## cubic TlBF$_4$ (thallium(I) tetrafluoroborate) [Fm$\bar{3}$m]
r2SCAN meta-GGA results
net magnetization: 0.0 μB per atom

## orthorhombic CuYS$_2$ [Pnma]
DFT (PBE) results
net magnetization: 0.0 μB per atom

## CsFeH3 [Pm-3m]
r2SCAN meta-GGA results
net magnetization: 0.0 μB per atom

## monoclinic FeNi$_2$LiO$_4$ [P2/m]
r2SCAN+U results
net magnetization: 0.6 μB per atom

## Hf4Ta2V7Mo5 [C2/m]
DFT (PBE) results
net magnetization: 0.0 μB per atom

## RbCaZr2F11 [Cm]
r2SCAN meta-GGA results
net magnetization: 0.0 μB per atom

## rhombohedral La$_2$GeBr$_2$ [R$\bar{3}$m]
vdW-DF-cx results
net magnetization: 0.0 μB per atom

## monoclinic TiMnI$_2$Cl$_2$ [P2/m]
r2SCAN+U+rVV10 results
net magnetization: 0.0 μB per atom

## tetragonal NpLuN$_2$ [P4/nmm]
r2SCAN meta-GGA results
remark: the magnetic order is undecided
net magnetization: 0.0 μB per atom

## trigonal Gd$_2$CI$_2$ [P$\bar{3}$m1]
r2SCAN+rVV10 results
remark: the magnetic order is undecided
net magnetization: 0.0 μB per atom

## KFeCl4 [P21/m]
r2SCAN+U+rVV10 results
net magnetization: 0.0 μB per atom

## tetragonal SnCoZnSe$_4$ [I$\bar{4}$2m]
r2SCAN meta-GGA results
net magnetization: 0.0 μB per atom

## K2AuSb [Cmcm]
HSEsol results
net magnetization: 0.0 μB per atom

## orthorhombic InNdF$_6$ [Imma]
DFT (PBE) results
remark: 4f moments left out
net magnetization: 0.0 μB per atom

## Mg3Sc2Si3O12 [P21/c]
r2SCAN meta-GGA results
net magnetization: 0.0 μB per atom

## cubic AlZn$_3$Mn$_4$ [Im$\bar{3}$m]
r2SCAN meta-GGA results
net magnetization: 1.8 μB per atom

## rhombohedral MgCaSe$_2$ [R$\bar{3}$m]
r2SCANh results
net magnetization: 0.0 μB per atom

## orthorhombic Gd$_3$LaO$_4$Br$_4$ [Amm2]
r2SCAN+D3 results
net magnetization: 0.0 μB per atom

## RbNbO3 [Pm-3m]
r2SCANh results
net magnetization: 0.0 μB per atom

## Mg2Al2SbN5 [Pna21]
r2SCAN+rVV10 results
net magnetization: 0.0 μB per atom

## cubic WF$_3$ (tungsten trifluoride) [Pm$\bar{3}$m]
r2SCAN+U results
net magnetization: 0.0 μB per atom

## tetragonal NaAgC$_2$O$_6$ [I4/mmm]
r2SCAN meta-GGA results
net magnetization: 0.0 μB per atom

## tetragonal In$_2$MgF$_4$ [I4/mmm]
r2SCAN+rVV10 results
net magnetization: 0.0 μB per atom

## PrMgZn2 [Fm-3m]
DFT (PBE) results
remark: 4f moments left out
net magnetization: 0.0 μB per atom